DFT results

compound; space group; case; method; calculated band gap [eV]; measured
In2AlNP2; P3m1; -; PBE; 0.00; -
NaTa3O8; Pmmn, #59; -; HSE06@PBE; 5.06; -
SnZnS2; Pm; -; optB86b-vdW; 0.00; -
Hg2Zn3S4Se; R3m, #160; -; HSE06; 1.38; -
HfZr3S8; P-4m2, #115; -; B3LYP; 2.08; -
Ge3SiO8; P2/m, #10; P = 10 GPa; GLLB-SC; 4.93; -
SrTiO3; R3m, #160; -; B3LYP; 3.72; SrTiO3 (cubic perovskite, Pm-3m): band gap 3.2 eV
CoCu; C2/m; R-3m order; r²SCAN; 0.00; -
LaSb5O12; R-3m, #166; (0001)-plane biaxial strain: +1.5%; HSE06@PBE; 4.47; -
SrSnO3; Imma, #74; -; HSE06; 3.07; SrSnO3 (Pnma): band gap 3.93 eV
Pb3SO6; P21/m; -; HSE06@PBE; 3.79; -
Sn2BiTaO6; Pmm2, #25; -; HSE06; 2.41; -